Calculated properties

RPBE gives nitrogen displaced off-center from the silicon lattice site in Mo3Si (Pm-3n) (remark: not checked against measurements) a formation energy relative to that of N's most stable site (extreme Mo-rich limit, where a native defect costs no energy) of 0.00 eV, a formation energy relative to that of N's most stable site (extreme Si-rich limit, where a native defect costs no energy) of 2.63 eV and a formation energy relative to that of N's most stable site (chemical potentials midway between their two extremes) of 1.20 eV.

ωB97M-V/SMD//B3LYP-D4 gives the aqueous cleavage of the Si-Ge bond of SiH(SiH3)2-GeH3 (a cluster model of SiGe) by F⁻ (3 further explicit waters, etchant at 1 mol/L, associative path) (remark: this method missed its lab check; ωB97M-V's barriers for Ge and SiGe are far above those from measured etch rates) a gas-phase electronic part of the Gibbs energy barrier at 25 °C of -20.3 kJ/mol, a continuum solvation part of the Gibbs energy barrier at 25 °C of 69.4 kJ/mol, a zero-point part of the Gibbs energy barrier at 25 °C of -7.9 kJ/mol, a thermal enthalpy part of the Gibbs energy barrier at 25 °C of 1.0 kJ/mol and an entropic (-TΔS) part of the Gibbs energy barrier at 25 °C of 50.8 kJ/mol.

PBEsol ΔSCF on r2SCAN+rVV10 geometries predicts that a surface O atom (bonded to 3 Al, and to Zr of the adsorbate; 1.7 Å below the adsorbate-free surface's top heavy atom) beside intact adsorbed ZrCl4 on amorphous Al2O3 with 7.2 F per nm² (coverage 0.90 per nm²) (remark: its lab check passed, but had no case like this; one small patch, and a learned potential made the glass; the surface is metastable, as it has a lower form; a bond of the surface opens) has a core-level O 1s binding energy (from the vacuum level of the adsorbate-free surface, calibrated to one measured line) of 537.44 eV and a core-level O 1s binding-energy shift (relative to the substrate's own line) of -0.30 eV.

DFT (LDA) gives Sc-doped wurtzite GaN with Sc on 8.33% of cation sites (fully relaxed, single Ga44Sc4N48 SQS) (remark: not checked against measurements) a longitudinal sound speed along c at open circuit of 7.81 km/s.

DFT-PBEsol predicts that the band of the Si-H stretch of SiH bonded to Ru and three Si (one mode per cell) at the reacting site after the step Si-H* + RuCp2 → Si-Ru(C5H5)* + CpH on H-passivated Si(100)-2×1 surface made up of H–Si–Si–H dimers (lateral cell size 1.2 nm²) (remark: the product may have lower forms) has a mean length of the stretching bonds of 1.529 Å.

PBE0-D3(BJ)/SMD//B3LYP-D4 with no outer waters predicts that the aqueous conversion of [YCl(OH)(H2O)6]⁺ (dodecahedral, singlet) to [YCl(OH)(H2O)4]⁺ (octahedral, singlet) (balancing H2O in the liquid state) (remark: not checked against measurements) has a standard Gibbs energy change at 25 °C of -3.7 kJ/mol.

HSE06 (relaxed in HSE06) gives the O-site F dopant in low-density a-InGaZnO4 (5.24 g/cc) (at the oxygen site bound to zinc at 1.99 and 2.00 Å and to indium at 2.05 and 2.16 Å prior to defect formation) (remark: a learned potential made the glass; not checked against measurements; one site in one model) a reaction energy of filling the O vacancy (negative if favourable) (from ½F2, charge 0 when empty and +1 when filled, Fermi level at the conduction band minimum) of -3.64 eV and a reaction energy of filling the O vacancy (negative if favourable) (from ½F2, charge +2 when empty and +1 when filled, Fermi level at the conduction band minimum) of -4.18 eV.

HSE06 on r2SCAN geometries predicts that an O atom (bonded to 1 In and 2 Ga at 1.84 to 2.34 Å) in a-In–Ga–Zn–O with cation ratio In:Ga:Zn = 2:2:1 (non-defective cell, melt-quench realization 1) (remark: such values missed their lab check; a learned potential made the glass) has a quadrupole coupling C_Q of ¹⁷O of 4.68 MHz.

ωB97M-V//PBE0-D3(BJ) in PySCF gives the gas-phase reaction WCl5(NiPr2) → WCl5 + NiPr2 (remark: not checked against measurements; unsure, as CCSD(T) disagrees; spin-orbit coupling is treated only roughly) a bond dissociation enthalpy at 298 K of 157.0 kJ/mol.

transition-state theory on rev-vdW-DF2//r2SCAN+rVV10 gives (tert-butylimido)tris(dimethylamido)tantalum adsorbed on bare W(110) (1.13 nm² cell) (remark: this method missed its lab check on desorption) a Arrhenius activation energy of molecular desorption (250 °C) of 3.98 eV, a log10 of the rate constant of molecular desorption in s⁻¹ (150 °C) of -23.5, a log10 of the rate constant of molecular desorption in s⁻¹ (250 °C) of -14.4, a log10 of the rate constant of molecular desorption in s⁻¹ (350 °C) of -8.2 and a log10 of the rate constant of molecular desorption in s⁻¹ (450 °C) of -3.8.

transition-state theory on r2SCAN+rVV10 gives the reaction EtI → I* + C2H5* (EtI = iodoethane) on clean (110) surface of molybdenum (cell footprint 1.12 nm², gas pressure set to 10 Pa) (remark: this method missed its lab check on sticking probabilities; a lower path may exist; with estimated vibrations) a log10 of the net rate per site in s⁻¹, ignoring competing reactions (150 °C) of 4.3, a log10 of the net rate per site in s⁻¹, ignoring competing reactions (250 °C) of 4.3, a log10 of the net rate per site in s⁻¹, ignoring competing reactions (350 °C) of 4.2 and a log10 of the net rate per site in s⁻¹, ignoring competing reactions (450 °C) of 4.2.

DFT (r2SCAN) gives interstitial P in TiSi2 (Fddd) (most stable site, P takes a site of Si and pushes that atom out, P next to 4 Si and 4 Ti, host Si displaced off the lattice sites) a vibrational energy ħω of P in the fixed host (lowest of three modes) of 28 meV, a vibrational energy ħω of P in the fixed host (middle of three modes) of 35 meV and a vibrational energy ħω of P in the fixed host (highest of three modes) of 48 meV.